First-principles data

Q: What does optB86b-vdW on r2SCAN geometries give for a Sn_{Rh} center in RhAl (rhodium aluminide) (space group Pm3̄m) (remark: not checked against measurements; may not be converged with the cell's size)?
A: The dissolution energy of Sn with elemental bulk Sn and Rh as reference states is 4.84 eV.

Task: estimate the RPBE on rescaled r2SCAN geometries result for Br bound to the N vacancy in TaN (tantalum nitride) (space group P6̄m2) (Br coordinated by 6 Ta and 8 N, vacancy formation energy included, Br from HBr releasing H₂, removed N referenced to elemental N) (remark: not checked against measurements).
Answer: energy of solution ΔE_sol (ZPE not included) 8.42 eV and ΔE_sol (with r2SCAN ZPE correction) 8.45 eV

Q: What does r2SCAN give for a Rh_{P} center in MoP (molybdenum phosphide) (space group P6̄m2) (remark: not checked against measurements)?
A: The dissolution energy of Rh with elemental bulk Rh and P as reference states is 3.60 eV.

Task: estimate the RPBE on r2SCAN geometries result for a Ga_{Mo} center in MoSi₂ (molybdenum disilicide) (space group I4/mmm) (remark: not checked against measurements; may not be converged with the cell's size).
Answer: dissolution energy of Ga with elemental bulk Ga and Mo as reference states 4.38 eV

Q: What does RPBE on r2SCAN geometries give for Cd on Ta's site in Ta4N3 (space group I4/mmm) (vacancy-ordered rock-salt structure, the lowest of the inequivalent sites) (remark: not checked against measurements)?
A: The dissolution energy of Cd with elemental bulk Cd and Ta as reference states is 2.97 eV.

Q: What does r2SCAN give for a Be_{Si} center in NiSi (nickel monosilicide) (space group Pnma) (chemical-potential range limited by precipitation of the pure elements or by vacancies forming spontaneously, without other compounds as competing phases) (remark: not checked against measurements)?
A: The solution energy of Be under Ni-rich conditions, relative to bulk Be is -0.54 eV and the solution energy of Be under Si-rich conditions, relative to bulk Be is 0.41 eV.

Task: estimate the PBEsol on r2SCAN geometries result for an In_{Ti} center in TiN (titanium nitride) (space group Fm3̄m) (remark: not checked against measurements).
Answer: dissolution energy of In with elemental bulk In and Ti as reference states 6.26 eV

Task: estimate the RPBE on r2SCAN geometries result for an Zn atom dissolved interstitially in amorphous ZrB₂ (starting positions at the largest voids, after relaxation, mean over sites) (remark: not checked against measurements; a learned potential made the glass).
Answer: dissolution energy relative to bulk Zn 0.71 eV

Q: What does rev-vdW-DF2 on r2SCAN+rVV10 geometries give for one N2 molecule in amorphous TiO2 (at one cell's lowest site, centred 2.51 Å from the nearest atom of the undisturbed glass, closest contact N to O 2.66 Å) (remark: not checked against measurements; a learned potential made the glass)?
A: The energy of solution from the gas phase (negative if energetically favourable) is 0.47 eV.

Task: estimate the PBEsol on r2SCAN geometries result for a Sn_{Nb} center in Nb₂N (diniobium nitride) (space group P3̄1m) (remark: not checked against measurements).
Answer: dissolution energy of Sn with elemental bulk Sn and Nb as reference states 3.13 eV

Q: What does r2SCAN+rVV10 on r2SCAN geometries give for an extra Au atom in amorphous SiO2 (charge -1, Fermi level at mid-gap, mean over cells' lowest sites) (remark: not checked against measurements; a learned potential made the glass)?
A: The dissolution energy relative to bulk Au is 3.89 eV and the E_sol vs. isolated Au atom is 0.07 eV.

Task: estimate the optB86b-vdW on r2SCAN geometries result for a Ta_{Mo} center in AlMo₃ (space group Pm3̄n) (remark: not checked against measurements).
Answer: dissolution energy of Ta with elemental bulk Ta and Mo as reference states -0.10 eV

Q: What does optB86b-vdW on r2SCAN geometries give for Hf on Ti's site in TiB2 (space group P6/mmm) (remark: not checked against measurements; may not be converged with the cell's size)?
A: The dissolution energy of Hf with elemental bulk Hf and Ti as reference states is 0.51 eV.

Q: What does r2SCAN+rVV10 on rescaled r2SCAN geometries give for a Sᵢ center in Mo₃Si (trimolybdenum silicide) (space group Pm3̄n) (lowest-energy site, S referenced to gas-phase S₂) (remark: not checked against measurements)?
A: The energy of solution ΔE_sol (ZPE not included) is 4.94 eV and the ΔE_sol (with r2SCAN ZPE correction) is 5.00 eV.

Task: estimate the DD-PBE0 on r2SCAN geometries result for an additional Ag atom in phosphosilicate glass (PSG) containing one P atom for every eight Si atoms (charge state 0, averaged over the lowest-energy site in each cell) (remark: not checked against measurements; the glass is a bond-switching model).
Answer: E_sol vs. isolated Ag atom 0.20 eV

Q: What does r2SCAN+rVV10 on r2SCAN geometries give for an K atom dissolved interstitially in amorphous Al₃O₃N (charge q = +1, EF − E_VBM = Eg/2, mean of the per-cell minimum-energy sites) (remark: not checked against measurements; a learned potential made the glass; the glass settled further in some cells)?
A: The dissolution energy relative to bulk K is -0.39 eV.

Q: What does PBEsol on r2SCAN geometries give for a Cd_{Si} center in NbSi₂ (niobium disilicide) (space group P6₂22) (chemical-potential range limited by precipitation of the pure elements or by vacancies forming spontaneously, without other compounds as competing phases) (remark: not checked against measurements)?
A: The solution energy of Cd under Nb-rich conditions, relative to bulk Cd is 1.27 eV and the solution energy of Cd under Si-rich conditions, relative to bulk Cd is 2.26 eV.

Task: estimate the RPBE on rescaled r2SCAN geometries result for interstitial S in Ni2Si (space group Pnma) (most stable site, S taken from S2 gas) (remark: not checked against measurements; the small cell strains the interstitial, raising its energy).
Answer: energy of solution ΔE_sol (ZPE not included) 3.62 eV and ΔE_sol (with r2SCAN ZPE correction) 3.66 eV

Q: What does RPBE on r2SCAN geometries give for a K_{Si} center in IrSi (iridium monosilicide) (space group Pnma) (remark: not checked against measurements; may not be converged with the cell's size)?
A: The dissolution energy of K with elemental bulk K and Si as reference states is 6.14 eV.

Task: estimate the optB86b-vdW on r2SCAN geometries result for a Ge_{N} center in WN (tungsten mononitride) (space group Pm3̄m) (remark: not checked against measurements).
Answer: heat of solution of germanium (references: bulk Ge, N₂) 4.94 eV

Task: estimate the PBEsol on r2SCAN geometries result for a Sc_{Zr} center in ZrSi₂ (zirconium disilicide) (space group Cmcm) (chemical-potential range limited by precipitation of the pure elements or by vacancies forming spontaneously, without other compounds as competing phases) (remark: not checked against measurements).
Answer: solution energy of Sc under Zr-rich conditions, relative to bulk Sc 0.16 eV and solution energy of Sc under Si-rich conditions, relative to bulk Sc -2.12 eV

Task: estimate the RPBE on r2SCAN geometries result for a Mn_{Ti} center in N₂TaTi (space group I4₁/amd) (ordered phase of the alloy) (remark: not checked against measurements).
Answer: dissolution energy of Mn with elemental bulk Mn and Ti as reference states 2.64 eV

Task: estimate the r2SCAN+rVV10 result for one H2O molecule in MgAl₂O₄ glass (lowest-energy site in one cell, centered 2.18 Å from the nearest atom of the pristine glass, shortest contact H–O 1.65 Å) (remark: not checked against measurements; a learned potential made the glass; bonds of the glass change; for the intact gas, which may also react with the glass).
Answer: energy of solution from the gas phase (negative if energetically favourable) -0.70 eV and vibrational zero-point contribution to the solution energy E_sol 0.13 eV

Q: What does r2SCAN give for an Pd atom dissolved interstitially in amorphous Ti₃₈B₂₅N₃₇ (starting positions at the largest voids, after relaxation, mean over sites) (remark: not checked against measurements; a learned potential made the glass)?
A: The dissolution energy relative to bulk Pd is 0.76 eV.

Q: What does r2SCAN+rVV10 on rescaled r2SCAN geometries give for a Nᵢ center in VSi₂ (vanadium disilicide) (space group P6₂22) (most favorable position, N surrounded by 2 Si and 3 V atoms, with respect to N in gaseous N₂) (remark: not checked against measurements)?
A: The energy of solution ΔE_sol (ZPE not included) is 1.65 eV and the ΔE_sol (with r2SCAN ZPE correction) is 1.70 eV.

Q: What does r2SCAN give for a Ga_{Al} center in Al₃Ru₂ (space group I4/mmm) (lowest-energy inequivalent site, rich limits bounded by the elemental phases or spontaneous vacancy formation, competing compounds not considered) (remark: not checked against measurements)?
A: The solution energy of Ga under Ru-rich conditions, relative to bulk Ga is -0.65 eV and the solution energy of Ga under Al-rich conditions, relative to bulk Ga is 0.62 eV.

Task: estimate the r2SCAN on r2SCAN+rVV10 geometries result for one Ne atom in Sc₂O₃ glass (lowest-energy site in one cell, centered 2.47 Å from the nearest atom of the pristine glass, shortest contact Ne–O 2.54 Å) (remark: not checked against measurements; a learned potential made the glass).
Answer: energy of solution from the gas phase (negative if energetically favourable) 0.49 eV

Task: estimate the PBEsol on r2SCAN geometries result for a Ge_{Si} center in TiSi₂ (titanium disilicide) (space group Cmcm) (most favorable crystallographically distinct site) (remark: not checked against measurements).
Answer: dissolution energy of Ge with elemental bulk Ge and Si as reference states 0.33 eV

Task: estimate the PBEsol on r2SCAN geometries result for an additional W atom in phosphosilicate glass (PSG) containing one P atom for every eight Si atoms (charge q = +3, EF − E_VBM = Eg/2, mean of the per-cell minimum-energy sites) (remark: not checked against measurements; the glass is a bond-switching model; this method may prefer other sites).
Answer: dissolution energy relative to bulk W 8.18 eV and E_sol vs. isolated W atom -0.97 eV

Q: What does DD-PBE0 on r2SCAN geometries give for low-density a-SiO₂ with one extra Co atom (charge q = +2, EF − E_VBM = Eg/2, mean of the per-cell minimum-energy sites) (remark: not checked against measurements; the glass is a bond-switching model)?
A: The E_sol vs. isolated Co atom is -1.66 eV.

Q: What does PBEsol on r2SCAN geometries give for low-density a-SiO₂ with one extra Ir atom (charge q = +2, EF − E_VBM = Eg/2, mean of the per-cell minimum-energy sites) (remark: not checked against measurements; the glass is a bond-switching model)?
A: The dissolution energy relative to bulk Ir is 8.34 eV and the E_sol vs. isolated Ir atom is -0.04 eV.

Task: estimate the PBEsol on r2SCAN geometries result for an Sn atom dissolved interstitially in amorphous Ni₅₀Zr₅₀ (starting positions at the largest voids, after relaxation, mean over sites) (remark: not checked against measurements; a learned potential made the glass).
Answer: dissolution energy relative to bulk Sn -0.38 eV